According to DFT (r2SCAN), Hf₅NbRh₄ (space group P4/mmm, tetragonal) has an unscreened Drude plasma energy of 4.65 eV, a minimum principal-axis bare plasma energy ħω_p,min of 2.19 eV, a lowest plasmon frequency of 12.61 eV, a Q_LSP (−ε′/ε″) at 633 nm of 0.38, a solar absorptance αs (opaque) of 38 % and a visible light transmission (VLT) through a 10 nm film of 34 %.

At the DFT (r2SCAN) level, Cr6AlGe (space group Pm-3) shows an unscreened Drude plasma energy of 2.16 eV, a lowest plasmon frequency of 19.64 eV, a solar absorptance αs (opaque) of 46 %, a visible light transmission (VLT) through a 10 nm film of 19 % and an avg. Im ε_inter for λ from 800 to 2500 nm of 34.

According to DFT (r2SCAN), Ca₃Ru₄Ga₄ (space group I-43m, cubic) has an unscreened Drude plasma energy of 1.78 eV, a lowest plasmon frequency of 12.27 eV, a Q_LSP (−ε′/ε″) at 633 nm of 0.57, a solar absorptance αs (opaque) of 40 %, a visible light transmission (VLT) through a 10 nm film of 39 % and an avg. Im ε_inter for λ from 800 to 2500 nm of 51.

According to DFT (r2SCAN), BaCu₂S₃ (space group Immm, orthorhombic) has an unscreened Drude plasma energy of 3.87 eV, a minimum principal-axis bare plasma energy ħω_p,min of 2.06 eV, a lowest plasmon frequency of 2.58 eV, a photon-energy span of the clear window above the plasmon of 0.00 eV, a solar absorptance αs (opaque) of 59 % and a visible light transmission (VLT) through a 10 nm film of 75 %.